DFT results

* Sr₃Ir₂Sb₄ (strontium iridium antimonide) [C2/m]: r2SCAN+rVV10 mean Bader charge (Sr) 1.37 e, mean Bader charge (Ir) -1.04 e, mean Bader charge (Sb) -0.51 e
* Ta₂Ir₃B₅ (tantalum iridium boride) [Imm2]: r2SCAN interband ε2 (0.5 eV) 43, interband ε2 (0.75 eV) 33, interband ε2 (1 eV) 30, interband ε2 (1.25 eV) 30, interband ε2 (1.5 eV) 24, interband ε2 (2 eV) 24
* LiDyZrS₄ (lithium dysprosium zirconium sulfide) [Imma]: r2SCAN shifted to the HSE06 gap (remark: 4f levels left out) theoretical onset above band gap 0.24 eV, onset of direct absorption at 10 per μm 2.98 eV, direct absorption at 589 nm 0.38 per μm, efficiency of an ideal solar cell 0.5 μm thick by direct absorption 16.5 %
* LiIn₂PaTe₄ (lithium indium protactinium telluride) [P2/m]: r2SCAN+rVV10 states at the Fermi level 0.15 per eV per atom
* Ba₂Cu₂VF₁₂ (barium copper vanadium fluoride) [P1̄]: r2SCAN+U shear modulus 22.8 GPa, Young's modulus 60.2 GPa, Poisson ratio 0.32, density 4.93 g/cm³, hydrostatic bulk modulus 53.7 GPa, universal anisotropy index 1.1
* CmP₃O₉ [C222₁]: r2SCAN volume 13.4 Å³ per atom
* YRhBi intermetallic [P6̄2m]: r2SCAN plasma frequency 2.29 eV, rms Fermi velocity 2.93 ×10⁵ m/s, resistivity times mean free path 30.4 ×10⁻¹⁶ Ω m², lowest plasma frequency 1.98 eV, highest plasma frequency 2.81 eV, resistivity times mean free path along best axis 20.5 ×10⁻¹⁶ Ω m²
* V₄Cr₃Al intermetallic [P4/mmm]: r2SCAN (remark: metallic, and in good metals electrons carry most of the heat) bulk over shear modulus 1.78, longitudinal sound speed 5.97 km/s, transverse sound speed 3.38 km/s, mean sound speed 3.76 km/s, Debye temperature 476 K, minimum lattice thermal conductivity 1.3 W/(m K)
* TiTaNb intermetallic [Fmm2]: r2SCAN states at Fermi level with spin-orbit coupling 1.40 per eV per atom, cohesive energy with spin-orbit coupling 6.13 eV/atom
* CaAgZnIn intermetallic [F4̄3m]: r2SCAN permittivity at 633 nm (ε1) -24, permittivity at 633 nm (ε2) 16
* CuScSnTe₃ (copper scandium tin telluride) [Pnma]: r2SCAN+rVV10 energy above hull 43 meV/atom, cohesive energy 3.89 eV/atom, density 6.39 g/cm³, formation energy with spin-orbit coupling -0.659 eV/atom
* Ca₃La₂Si₄ (calcium lanthanum silicide) [P2₁/c]: r2SCAN bulk modulus 54 GPa